First-principles data

At the r2SCAN level, C on O's site next to a vacancy of O in alpha-Al2O3 in R-3c (charge 0) (remark: such values missed their lab check) shows an initial-state O 1s binding-energy shift from the perfect crystal (one atom 3.3 Å from the defect's centre) of 0.25 eV, an initial-state O 1s binding-energy shift from the perfect crystal (one atom 3.4 Å from the defect's centre) of 0.43 eV and an initial-state O 1s binding-energy shift from the perfect crystal (one atom 3.5 Å from the defect's centre) of 0.19 eV.
According to r2SCAN, a vacancy of O in cubic Sc2O3 in Ia-3 (charge +2) (remark: such values missed their lab check) has an initial-state O 1s binding-energy shift from the perfect crystal (one atom 4.1 Å from the defect's centre) of 0.67 eV, an initial-state O 1s binding-energy shift from the perfect crystal (one atom 4.2 Å from the defect's centre) of 0.71 eV, an initial-state O 1s binding-energy shift from the perfect crystal (one atom 4.3 Å from the defect's centre, the lower in value of 2 sorts there) of 0.67 eV and an initial-state O 1s binding-energy shift from the perfect crystal (one atom 4.3 Å from the defect's centre, the higher in value of 2 sorts there) of 0.75 eV.
According to r2SCAN, an O vacancy defect paired with an interstitial H atom in ordered Hf0.5Zr0.5O2 in Pc, No. 7 (polar o-phase, (001) planes stacked Hf/Zr/Hf/Zr, q = +1, O site with 2 × d(Hf–O) of 2.04–2.14 Å and 1 × d(Zr–O) of 2.17 Å) (remark: such values missed their lab check; the H fills the vacancy) has an initial-state O 1s binding-energy shift from the perfect crystal (one atom 2.4 Å from the defect's centre) of 0.32 eV, an initial-state O 1s binding-energy shift from the perfect crystal (one atom 2.6 Å from the defect's centre) of 0.28 eV, an initial-state O 1s binding-energy shift from the perfect crystal (mean over 3 atoms 2.7 Å from the defect's centre) of 0.22 eV, an initial-state O 1s binding-energy shift from the perfect crystal (mean over 2 atoms 2.8 Å from the defect's centre) of 0.19 eV, an initial-state O 1s binding-energy shift from the perfect crystal (one atom 2.9 Å from the defect's centre) of 0.16 eV and an initial-state O 1s binding-energy shift from the perfect crystal (one atom 3.0 Å from the defect's centre) of 0.16 eV.
At the r2SCAN level, As on Ga's site in beta-Ga2O3 in C2/m (charge +2, on the Ga site with 4 O at 1.84 to 1.87 Å) (remark: such values missed their lab check) shows an initial-state O 1s binding-energy shift from the perfect crystal (one atom 1.7 Å from the defect's centre, the lower in value of 2 sorts there) of 1.77 eV, an initial-state O 1s binding-energy shift from the perfect crystal (mean over 3 atoms 1.7 Å from the defect's centre, the higher in value of 2 sorts there) of 2.19 eV, an initial-state O 1s binding-energy shift from the perfect crystal (mean over 2 atoms 3.3 Å from the defect's centre, the lower in value of 2 sorts there) of 0.59 eV, an initial-state O 1s binding-energy shift from the perfect crystal (one atom 3.3 Å from the defect's centre, the higher in value of 2 sorts there) of 0.73 eV and an initial-state O 1s binding-energy shift from the perfect crystal (mean over 3 atoms 3.4 Å from the defect's centre) of 0.68 eV.
At the r2SCAN level, a Mg substitutional on Hf paired with a Sn substitutional on Hf in monoclinic hafnium dioxide in P21/c, No. 14 (charge state 0) (remark: such values missed their lab check) shows an initial-state O 1s binding-energy shift from the perfect crystal (one atom 3.0 Å from the defect's centre, the higher in value of 2 sorts there) of 0.54 eV, an initial-state O 1s binding-energy shift from the perfect crystal (one atom 3.1 Å from the defect's centre, the lower in value of 2 sorts there) of 0.00 eV, an initial-state O 1s binding-energy shift from the perfect crystal (one atom 3.1 Å from the defect's centre, the higher in value of 2 sorts there) of 2.35 eV, an initial-state O 1s binding-energy shift from the perfect crystal (one atom 3.2 Å from the defect's centre) of -0.49 eV, an initial-state O 1s binding-energy shift from the perfect crystal (one atom 3.8 Å from the defect's centre) of 0.37 eV and an initial-state O 1s binding-energy shift from the perfect crystal (one atom 3.9 Å from the defect's centre) of -0.31 eV.
According to r2SCAN, a B substitutional on Si paired with a F substitutional on O in α-quartz silicon dioxide (charge state 0) (remark: such values missed their lab check) has an initial-state O 1s binding-energy shift from the perfect crystal (one atom 3.9 Å from the defect's centre) of -0.01 eV, an initial-state O 1s binding-energy shift from the perfect crystal (one atom 4.2 Å from the defect's centre) of 0.06 eV and an initial-state Si 2p binding-energy shift from the perfect crystal (one atom 4.6 Å from the defect's centre) of 0.09 eV.
According to r2SCAN, N on O's site next to interstitial H in monoclinic ZrO2 in P21/c (charge +2, on the O site with 3 Zr at 2.05 to 2.16 Å) (remark: such values missed their lab check) has an initial-state O 1s binding-energy shift from the perfect crystal (one atom 1.7 Å from the defect's centre) of 2.63 eV, an initial-state O 1s binding-energy shift from the perfect crystal (one atom 2.4 Å from the defect's centre) of 0.23 eV, an initial-state O 1s binding-energy shift from the perfect crystal (mean over 2 atoms 2.7 Å from the defect's centre) of 0.39 eV, an initial-state O 1s binding-energy shift from the perfect crystal (one atom 2.8 Å from the defect's centre, the lower in value of 2 sorts there) of 0.39 eV, an initial-state O 1s binding-energy shift from the perfect crystal (one atom 2.8 Å from the defect's centre, the higher in value of 2 sorts there) of 0.62 eV and an initial-state O 1s binding-energy shift from the perfect crystal (one atom 3.0 Å from the defect's centre, the lower in value of 2 sorts there) of 0.27 eV.
At the r2SCAN level, a Li substitutional on Zn in zinc(II) oxide (ZnO) (charge state -1) (remark: such values missed their lab check) shows an initial-state O 1s binding-energy shift from the perfect crystal (mean over 4 atoms 2.0 Å from the defect's centre) of -1.08 eV.
According to r2SCAN, an interstitial F atom in indium gallium zinc oxide (InGaZnO4) in P2/m, No. 10 (-1 charge state, Ga and Zn arranged in ordered rows) (remark: such values missed their lab check) has an initial-state O 1s binding-energy shift from the perfect crystal (mean over 2 atoms 2.4 Å from the defect's centre, the 3rd highest in value of 3 sorts there) of -0.86 eV, an initial-state O 1s binding-energy shift from the perfect crystal (one atom 2.4 Å from the defect's centre, the 2nd highest in value of 3 sorts there) of -0.78 eV, an initial-state O 1s binding-energy shift from the perfect crystal (mean over 3 atoms 2.4 Å from the defect's centre, the highest in value of 3 sorts there) of -0.48 eV, an initial-state O 1s binding-energy shift from the perfect crystal (one atom 3.4 Å from the defect's centre, the lower in value of 2 sorts there) of -0.48 eV, an initial-state O 1s binding-energy shift from the perfect crystal (one atom 3.4 Å from the defect's centre, the higher in value of 2 sorts there) of -0.19 eV and an initial-state O 1s binding-energy shift from the perfect crystal (one atom 3.6 Å from the defect's centre) of -0.40 eV.
At the r2SCAN level, a Mg substitutional on Ge in hexagonal germanium oxide (charge state -2) (remark: such values missed their lab check) shows an initial-state O 1s binding-energy shift from the perfect crystal (mean over 2 atoms 3.7 Å from the defect's centre) of -1.29 eV and an initial-state O 1s binding-energy shift from the perfect crystal (one atom 4.1 Å from the defect's centre) of -0.94 eV.
At the r2SCAN level, an Y substitutional on In in bixbyite indium sesquioxide (In site (6 × O, 2.13–2.23 Å), q = 0) (remark: such values missed their lab check) shows an initial-state O 1s binding-energy shift from the perfect crystal (mean over 2 atoms 2.2 Å from the defect's centre, the lower in value of 2 sorts there) of -0.21 eV, an initial-state O 1s binding-energy shift from the perfect crystal (one atom 2.2 Å from the defect's centre, the higher in value of 2 sorts there) of -0.14 eV, an initial-state O 1s binding-energy shift from the perfect crystal (mean over 2 atoms 2.3 Å from the defect's centre, the lower in value of 2 sorts there) of -0.21 eV, an initial-state O 1s binding-energy shift from the perfect crystal (one atom 2.3 Å from the defect's centre, the higher in value of 2 sorts there) of -0.13 eV, an initial-state O 1s binding-energy shift from the perfect crystal (mean over 2 atoms 3.8 Å from the defect's centre) of 0.01 eV and an initial-state O 1s binding-energy shift from the perfect crystal (one atom 4.8 Å from the defect's centre) of -0.04 eV.
At the r2SCAN level, an oxygen–tin divacancy in rutile stannic oxide (charge state -2) (remark: such values missed their lab check) shows an initial-state O 1s binding-energy shift from the perfect crystal (mean over 2 atoms 3.7 Å from the defect's centre) of -0.01 eV, an initial-state O 1s binding-energy shift from the perfect crystal (one atom 3.8 Å from the defect's centre) of -0.61 eV and an initial-state O 1s binding-energy shift from the perfect crystal (one atom 4.0 Å from the defect's centre) of -0.36 eV.
According to r2SCAN, F on O's site next to N on O's site in anatase TiO2 in I41/amd (charge 0) (remark: such values missed their lab check) has an initial-state O 1s binding-energy shift from the perfect crystal (mean over 2 atoms 3.7 Å from the defect's centre) of 0.01 eV, an initial-state O 1s binding-energy shift from the perfect crystal (mean over 2 atoms 3.9 Å from the defect's centre) of -0.02 eV, an initial-state O 1s binding-energy shift from the perfect crystal (one atom 4.8 Å from the defect's centre) of 0.24 eV and an initial-state O 1s binding-energy shift from the perfect crystal (one atom 4.9 Å from the defect's centre) of -0.11 eV.
According to r2SCAN, a Si-on-Hf antisite defect in hafnon (hafnium orthosilicate) (charge state -2) (remark: such values missed their lab check) has an initial-state O 1s binding-energy shift from the perfect crystal (one atom 1.9 Å from the defect's centre, the lower in value of 2 sorts there) of -0.43 eV, an initial-state O 1s binding-energy shift from the perfect crystal (one atom 1.9 Å from the defect's centre, the higher in value of 2 sorts there) of -0.31 eV, an initial-state O 1s binding-energy shift from the perfect crystal (one atom 2.1 Å from the defect's centre) of -0.57 eV, an initial-state O 1s binding-energy shift from the perfect crystal (one atom 2.4 Å from the defect's centre) of -1.11 eV, an initial-state O 1s binding-energy shift from the perfect crystal (one atom 2.5 Å from the defect's centre) of -1.67 eV and an initial-state O 1s binding-energy shift from the perfect crystal (one atom 2.6 Å from the defect's centre, the lower in value of 2 sorts there) of -1.80 eV.